Computed values

At the PET-MAD-S 1.6+D3(BJ) (machine-learned potential) level, CuHg2BS4 (C2) shows a volume per atom of 18.9 A^3/atom.

At the r²SCAN level, a Cu dopant on an Au site in Pt$_6$AuSn (P4/mmm, no. 123) (1 out of 4) shows a substitution energy of -0.57 eV.

According to r2SCAN+SOC, the (100) Ta$_9$Nb$_2$ surface (C2/m, no. 12) (thickness t = 7.7 Å) has a density of electronic states g(E) within roughly 0.2 eV on either side of the Fermi level of 1.190 states/eV per atom.

According to HSE06, In substituting for Ga in CaRh2GaSi (I4mm) (1 in 5) has a density of electronic states g(E) within roughly 0.4 eV on either side of the Fermi level of 0.317 states/eV per atom.

In the lab, LaIn (Pm-3m) shows a = 3.985 Å (CsCl type, 298 K). According to r²SCAN, B2 LaIn has a lattice parameter a of 3.958 Å, a density of 6.795 g/cm3, a mean nearest-neighbour distance of 3.428 Å and a mean separation ⟨d⟩ between lanthanum and its 8 closest neighbors of 3.428 Å.

At the r2SCAN+rVV10 level, the (110) Co$_4$CuGa$_5$ surface (P4/mmm, no. 123) (thickness t = 8.0 Å) shows an E$_{vac}$ − E$_F$ of 4.75 eV.

At the HSE06 level, the (10-10) surface of CoNi2Ga6 (P-3m1) (6.9 Å film) (remark: doubtful: it includes the strain energy of another functional's geometry) shows a surface energy γ of 1.45 J/m^2.

At the HSE06 level, a Ge dopant on a Sn site in Pd$_5$SnP (P4/mmm, no. 123) (1 out of 4) shows a density of electronic states g(E) within roughly 0.4 eV on either side of the Fermi level of 0.318 states/eV per atom.

According to GGA-PBEsol, the (11-20) surface of MgLa2VO6 (R-3) (8.3 Å film) has a total magnetic moment per atom of 0.10 μ_B/atom.

According to r²SCAN, CuSiAsS (R3m) has a lattice parameter a of 3.774 Å, a lattice constant c of 18.50 Å, a density of 4.336 g/cm3, a mean nearest-neighbour distance of 2.219 Å and a shortest interatomic contact of 2.105 Å.

According to PET-OMAD-S (machine-learned potential), a Pb dopant on a Sn site in Ti$_2$SnN (P6$_3$/mmc, no. 194) (1 out of 8) has a substitution energy of 0.72 eV.

According to r²SCAN, Y2RhSn (P21/m) has a lattice parameter a of 6.249 Å, a b of 3.903 Å, a lattice constant c of 8.701 Å, a density of 6.658 g/cm3, a mean nearest-neighbour distance of 2.797 Å and an angle β between the conventional lattice vectors a and c of 110.1 deg.

At the LAK level, a neutral In vacancy in Rb2LiInF6 (Fm-3m) (40-atom cell) shows a total magnetization of the cell of 3 μ_B and a maximum atom-resolved spin moment of 0.360 μ_B.

According to r²SCAN, a neutral Cu-site vacancy in ZrCu$_4$Zn (F-43m, no. 216) (24-atom supercell) has an average displacement of first-nearest-neighbor atoms away from the defect site of -0.070 Å and a maximum host-atom displacement of 0.080 Å.

According to BEEF-vdW, the (110) Ir$_2$CoZn surface (P4mm, no. 99) (thickness t = 7.6 Å) has a density of electronic states g(E) within roughly 0.2 eV on either side of the Fermi level of 1.130 states/eV per atom, a degree of spin polarisation around E$_F$ of -35.04 % and a maximum atom-resolved spin moment of 1.583 μ_B.

At the HISS level, the (100) Ba$_5$RhAu$_2$ surface (Pbam, no. 55) (thickness t = 9.0 Å) (remark: doubtful: it includes the strain energy of another functional's geometry) shows a surface energy γ of 0.22 J/m^2.

According to GGA-PBEsol, a neutral F-site vacancy (next to 2 Ca, 8 F, 1 Na and 1 Y) in NaCaYF$_6$ (P3, no. 143) (27-atom cell, chemical potentials of the pure elements) has an E$_{form}$ of 6.57 eV.

At the GGA-PBEsol level, Pb$_7$S$_6$Te (R-3m, no. 166) shows a G$_{Hill}$ of 31.84 GPa, a VRH Young's modulus of 80.62 GPa, an elastic stiffness c11 of 98.17 GPa and an elastic stiffness c12 of 30.25 GPa.

At the GGA-PBEsol level, Y$_3$Ru$_2$Ni (P4/mmm, no. 123) shows a density of electronic states g(E) within roughly 0.2 eV on either side of the Fermi level of 0.374 states/eV per atom, a G$_{Hill}$ of 48.57 GPa, a VRH Young's modulus of 127.5 GPa, an elastic stiffness c11 of 205.2 GPa, an elastic stiffness c12 of 65.83 GPa and an elastic stiffness c13 of 71.40 GPa.

At the HSE12s+SOC level, a 2D sheet of Y$_2$CI$_2$ (P-3m1, no. 164) (layer count 3) shows a calculated band gap E$_g$ of 0.86 eV.

According to rVV10, the neutral Cu interstitial in WOI$_3$ (P4$_2$/mnm, no. 136) (40-atom supercell) has a maximum atom-resolved spin moment of 0.535 μ_B.

According to LDA, the (110) BeZnS$_2$ surface (I-42d, no. 122) (thickness t = 5.4 Å) has an electron affinity of 3.86 eV.

According to HSE06, K2CdPbO4 (P2/m) (remark: doubtful) has a calculated width of the largest electronic gap close to E$_F$ of 2.143 eV.

At the vdW-DF-C09 level, the neutral Fe self-interstitial in ordered LaFeGe$_{0.5}$Si$_{0.5}$ (P4mm, no. 99) (24-atom supercell) shows a density of electronic states g(E) within roughly 0.4 eV on either side of the Fermi level of 0.913 states/eV per atom.